| Formula | Symmetry | System | Functional | Remark | Result |
|---|---|---|---|---|---|
| baddeleyite-type hafnium oxide | - | In_{Hf}–Sc_{Hf} complex, charge -1, spin 1/2, about C1 symmetry, nucleus: O with 1 Hf at 2.10 Å, 1 Sc at 2.10 Å, 1 In at 2.40 Å and 1 O at 2.40 Å, with the most spin | PBEsol on HSE06 geometries | a lower, rearranged state exists | isotropic ¹⁷O hyperfine coupling a -25.2 MHz; axial ¹⁷O hyperfine coupling b (A∥ = a + 2b) -79.7 MHz; quadrupole coupling eQVzz/h of ¹⁷O -9.52 MHz; net spin on the atom (in its Voronoi cell) 0.534 electrons |
| low quartz (silica) | - | Ga_{Si}–Ga_{Si} complex, charge -1, spin 1/2, about C1 symmetry, nucleus: O with 2 Ga at 1.90 to 1.92 Å, with the most spin | hybrid DFT (HSE06) | - | isotropic ¹⁷O hyperfine coupling a -48.5 MHz; axial ¹⁷O hyperfine coupling b (A∥ = a + 2b) -137 MHz; quadrupole coupling eQVzz/h of ¹⁷O -15.0 MHz; field-gradient asymmetry η 0.39; net spin on the atom (in its Voronoi cell) 0.949 electrons; net s spin on the atom (in its PAW sphere) 0.013 electrons |
| cubic Y2O3 | Ia-3 | Ca on Y's site next to Hf on Y's site, charge +1, spin 1/2, on the Y site with 6 O at a mean 2.28 Å and the Y site with 6 O at a mean 2.28 Å, about C1 symmetry, nucleus: O with 3 Y at 2.24 to 2.29 Å and 1 Ca at 2.35 Å, 2.95 Å from the atom with the most spin | DD-PBE0 on HSE06 geometries | - | isotropic ¹⁷O hyperfine coupling a -2.90 MHz; axial ¹⁷O hyperfine coupling b (A∥ = a + 2b) -4.26 MHz; quadrupole coupling eQVzz/h of ¹⁷O 0.81 MHz; net spin on the atom (in its Voronoi cell) 0.023 electrons |
| rutile germanium dioxide | - | Al_{Ge}–Ga_{Ge} complex, charge -1, spin 1/2, about Cs symmetry, nucleus: O with 2 Ge at 1.86 to 1.88 Å and 1 Al at 1.88 Å, 2.6 Å from the atom with the most spin, mean of 2 alike | DD-PBE0 on HSE06 geometries | - | isotropic ¹⁷O hyperfine coupling a -4.22 MHz; axial ¹⁷O hyperfine coupling b (A∥ = a + 2b) -5.58 MHz; quadrupole coupling eQVzz/h of ¹⁷O 6.25 MHz; net spin on the atom (in its Voronoi cell) 0.029 electrons |
| ordered Hf0.5Zr0.5O2 | Pc, no. 7 | La_{Zr}–W_{Hf} complex, polar orthorhombic phase, Hf and Zr in alternate (001) planes, charge -3, spin 1, about C1 symmetry, nucleus: O with 2 Zr at 2.00 to 2.10 Å and 1 W at 2.07 Å, 2.07 Å from the atom with the most spin | hybrid DFT (HSE06) | - | isotropic ¹⁷O hyperfine coupling a -3.72 MHz; axial ¹⁷O hyperfine coupling b (A∥ = a + 2b) 2.74 MHz; net spin on the atom (in its Voronoi cell) 0.073 electrons; net s spin on the atom (in its PAW sphere) 0.001 electrons; net p spin on the atom (in its PAW sphere) 0.024 electrons |
| antiferrodistortive strontium titanate | - | Ir_{Ti} center, charge +1, spin 1, about C1 symmetry, nucleus: O with 1 Ir at 1.96 Å, 1 Ti at 2.00 Å and 2 Sr at 2.65 to 2.75 Å, 1.96 Å from the atom with the most spin, mean of 2 alike | hybrid DFT (HSE06) | some of the distortion may be the host's own | isotropic ¹⁷O hyperfine coupling a -2.04 MHz; axial ¹⁷O hyperfine coupling b (A∥ = a + 2b) -5.68 MHz; quadrupole coupling eQVzz/h of ¹⁷O -6.19 MHz; field-gradient asymmetry η 0.35; net spin on the atom (in its Voronoi cell) 0.063 electrons; net s spin on the atom (in its PAW sphere) 0.001 electrons |
| bixbyite indium oxide | Ia-3, no. 206 | C_{O}–Ga_{In} complex, charge +3, spin 1/2, on the In site with 6 O at a mean 2.19 Å, about C1 symmetry, nucleus: O with 4 In at 2.13 to 2.34 Å, 2.13 Å from the atom with the most spin | DD-PBE0 on HSE06 geometries | probably depends on the cell's size | isotropic ¹⁷O hyperfine coupling a -76.7 MHz; axial ¹⁷O hyperfine coupling b (A∥ = a + 2b) -3.61 MHz; quadrupole coupling eQVzz/h of ¹⁷O 3.16 MHz; net spin on the atom (in its Voronoi cell) 0.037 electrons |
| α-alumina | R-3c, no. 167 | Cl_{O}–Ge_{Al} complex, charge -1, spin 1/2, about C1 symmetry, nucleus: O with 4 Al at 1.86 to 1.99 Å, 2.81 Å from the atom with the most spin | DD-PBE0 on HSE06 geometries | - | isotropic ¹⁷O hyperfine coupling a -54.7 MHz; axial ¹⁷O hyperfine coupling b (A∥ = a + 2b) -5.42 MHz; quadrupole coupling eQVzz/h of ¹⁷O 2.32 MHz; net spin on the atom (in its Voronoi cell) 0.049 electrons |
| baddeleyite (zirconia) | - | Hf_{Zr}–Mg_{Zr} complex, charge -1, spin 1/2, about C1 symmetry, nucleus: O with 2 Zr at 1.99 to 2.02 Å and 1 Mg at 2.14 Å, 2.77 Å from the atom with the most spin | r2SCAN on HSE06 geometries | this charge is never the stable one; in a test radical the isotropic part was over 25% off the all-electron value | isotropic ¹⁷O hyperfine coupling a -6.32 MHz; axial ¹⁷O hyperfine coupling b (A∥ = a + 2b) -6.70 MHz |
| hexagonal La2O3 | P-3m1 | Al on La's site next to N on O's site, charge 0, spin 1/2, on the O site with 6 La at a mean 2.73 Å, about Cs symmetry, nucleus: O with 4 La at 2.34 to 2.41 Å, 3.0 Å from the atom with the most spin, mean of 2 alike | r2SCAN on HSE06 geometries | this charge is never the stable one; in a test radical the isotropic part was over 25% off the all-electron value | isotropic ¹⁷O hyperfine coupling a -0.40 MHz; axial ¹⁷O hyperfine coupling b (A∥ = a + 2b) -1.01 MHz |
| zincite (zinc oxide) | - | Cu_{Zn}–Mg_{Zn} complex, charge +1, spin 1, about C1 symmetry, nucleus: O with 1 Cu at 1.89 Å and 3 Zn at 1.99 to 2.04 Å, 1.89 Å from the atom with the most spin | DD-PBE0 on HSE06 geometries | - | isotropic ¹⁷O hyperfine coupling a -10.7 MHz; axial ¹⁷O hyperfine coupling b (A∥ = a + 2b) -8.76 MHz; quadrupole coupling eQVzz/h of ¹⁷O -1.94 MHz; net spin on the atom (in its Voronoi cell) 0.156 electrons |
| hafnon (hafnium silicate) | - | B_{Si}–F_{O} complex, charge -1, spin 1/2, about Cs symmetry, nucleus: O with 1 B at 1.44 Å and 2 Hf at 2.13 to 2.24 Å, 1.44 Å from the atom with the most spin | hybrid DFT (HSE06) | this charge is never the stable one | isotropic ¹⁷O hyperfine coupling a -44.6 MHz; axial ¹⁷O hyperfine coupling b (A∥ = a + 2b) -5.74 MHz; quadrupole coupling eQVzz/h of ¹⁷O -4.27 MHz; field-gradient asymmetry η 0.87; net spin on the atom (in its Voronoi cell) 0.043 electrons; net s spin on the atom (in its PAW sphere) 0.005 electrons |
| wurtzite aluminum nitride | P63mc, no. 186 | O_{N}–O_{N} complex, charge -1, spin 1/2, about C1 symmetry, nucleus: O with 3 Al at 1.79 to 1.85 Å, part of the defect, 3.8 Å from the atom with the most spin | hybrid DFT (HSE06) | this charge is never the stable one; rough, as it's sensitive to the k-mesh | isotropic ¹⁷O hyperfine coupling a -6.12 MHz; axial ¹⁷O hyperfine coupling b (A∥ = a + 2b) -0.13 MHz |
| monoclinic gallium oxide | - | Sn_{Ga}–Zn_{Ga} complex, charge +1, spin 1/2, on the Ga site with 4 O at a mean 1.84 Å and the Ga site with 6 O at a mean 2.00 Å, about Cs symmetry, nucleus: O with 3 Ga at 1.84 to 1.92 Å, 2.78 Å from the atom with the most spin, mean of 2 alike | hybrid DFT (HSE06) | - | isotropic ¹⁷O hyperfine coupling a -2.52 MHz; axial ¹⁷O hyperfine coupling b (A∥ = a + 2b) -3.98 MHz; quadrupole coupling eQVzz/h of ¹⁷O 6.85 MHz; field-gradient asymmetry η 0.11; net spin on the atom (in its Voronoi cell) 0.020 electrons; net s spin on the atom (in its PAW sphere) 0.001 electrons |
| rutile titanium dioxide | P42/mnm, no. 136 | substitutional vanadium impurity at the titanium site, charge -1, spin 1, about D2h symmetry, nucleus: O with 2 Ti at 1.89 to 1.92 Å and 1 V at 2.01 Å, 2.01 Å from the atom with the most spin, mean of 4 alike | PBEsol on HSE06 geometries | - | isotropic ¹⁷O hyperfine coupling a 3.42 MHz; axial ¹⁷O hyperfine coupling b (A∥ = a + 2b) -1.29 MHz; quadrupole coupling eQVzz/h of ¹⁷O 1.09 MHz; net spin on the atom (in its Voronoi cell) 0.015 electrons |